We ran LDA on rhombohedral Ca₂Cu₃Zn (R-3m) and found that its N(E) within ~0.2 eV of E_F is 0.491 states/eV per atom.

When tetragonal RuFe₂ZnC (P4/mmm) (+2.4% [001] uniaxial strain) is calculated with PBEsol+SOC, the N(E) within ~0.2 eV of E_F is 0.681 states/eV per atom, the maximum local spin moment is 1.878 μB and the highest atom-resolved orbital moment m_L in absolute value is 0.059 μB.

We ran PBEsol on tetragonal CoAl₂ (I4/mmm) and found that its N(E) within ~0.2 eV of E_F is 0.518 states/eV per atom, its mean Fermi speed is 3.047 10⁵ m/s, its Voigt–Reuss–Hill shear modulus is 69.37 GPa, its Hill-averaged Young's modulus is 180.8 GPa, its elastic modulus C11 is 184.9 GPa and its elastic modulus C12 is 159.2 GPa.

When tetragonal MoPd₄ (I4/m) (under biaxial strain of +2% in the (001) plane) is calculated with r²SCAN, the N(E) within ~0.2 eV of E_F is 0.777 states/eV per atom, the strain energy per atom is 7.536 meV atom⁻¹ and the half-trace of the in-plane stress tensor (compression negative) is 3.939 GPa.

When tetragonal Mo₂Co (I4/mcm) (-1.5% [110] uniaxial strain) is calculated with r²SCAN, the N(E) within ~0.2 eV of E_F is 1.006 states/eV per atom, the strain energy per atom is 2.659 meV atom⁻¹ and the uniaxial stress (+ tensile, − compressive) is -4.243 GPa.

We ran HISS on rhombohedral ScYAsSb (R3m) and found that its N(E) within ~0.2 eV of E_F is 0.087 states/eV per atom.

When orthorhombic Li₄NiN₂ (Immm) is calculated with optB86b-vdW (remark: not the ground state), the N(E) within ~0.2 eV of E_F is 0.189 states/eV per atom, the electron spin polarization in an energy window around E_F is 2.13 % and the maximum local spin moment is 0.991 μB.

We ran r²SCAN on tetragonal MgSnSe₂ (P4/mmm) and found that its N(E) within ~0.2 eV of E_F is 0.042 states/eV per atom.

When orthorhombic W₂Ru₅Ni (Amm2) is calculated with HSE06, the N(E) within ~0.2 eV of E_F is 0.420 states/eV per atom.

When tetragonal Sc₂TiPd (P4/mmm) is calculated with PBEsol, the N(E) within ~0.2 eV of E_F is 1.193 states/eV per atom, the mean Fermi speed is 2.572 10⁵ m/s, the Voigt–Reuss–Hill shear modulus is 43.91 GPa, the Hill-averaged Young's modulus is 114.5 GPa, the elastic modulus C11 is 155.7 GPa and the elastic modulus C12 is 66.45 GPa.

We ran PBEsol on cubic MnCo₇ (Fm-3m) (under an applied pressure of 3 GPa) and found that its N(E) within ~0.2 eV of E_F is 1.450 states/eV per atom, its electron spin polarization in an energy window around E_F is -16.03 % and its maximum local spin moment is 1.781 μB.

We ran rMS-RPBEl on tetragonal YNi₂P₂ (P4/nmm) (in the YIr₂P₂ lattice) and found that its N(E) within ~0.2 eV of E_F is 0.400 states/eV per atom.